Calculations on Mg2Cd3S3Te2 (R3m) (+1.6% uniaxial strain along [11-20], other dimensions held) with DFT-r2SCAN yield an energy difference ΔE with respect to the unstrained lattice of 1.686 meV/atom and a longitudinal stress in uniaxial tension (+) or compression (−) of 1.179 GPa. With DFT-r2SCAN, we obtain for calcium selenogallate (I422) a hole effective mass mh* harmonically averaged over directions of 0.642 m₀. Calculations on Hf3SnO8 (I-42m) (+3.6% biaxial strain in the (001) plane) with DFT-HSE06 yield a calculated energy gap of 4.88 eV. With DFT-HSE06, we obtain for V2Ru (P-3m1) a B0 of 270 GPa. With MS2, we obtain for RbScSe2 (R-3m) (remark: doubtful: it includes the strain energy of another functional's geometry) a ΔEf of -1.73 eV per atom. Calculations on Sr3Si5 (P-62m) with DFT-r2SCAN yield a volume of 25.5 Å³ per atom. Calculations on In3GaAs3Sb (Pm) (-0.75% uniaxial strain along [001]) with HISS+SOC yield a calculated energy gap of 0.24 eV. With DFT-HSE06, we obtain for B4PAsSb2 (Pmm2) a calculated energy gap of 0.86 eV.